Computed values

Q: What does LAK on r²SCAN geometries give for an O atom (bonded to 1 In, 1 Ga and 1 Zn; 2.80 Å from the defect) at an O vacancy (charge +2; the missing O was bonded to 1 In and 3 Zn; nearest metals Zn at 2.2 Å, In at 2.2 Å, Zn at 2.4 Å, Zn at 2.5 Å and Zn at 3.3 Å) in amorphous InGaZnO4 (remark: such values missed their lab check; a learned potential made the glass)?
A: The quadrupole coupling C_Q of ¹⁷O is 5.57 MHz.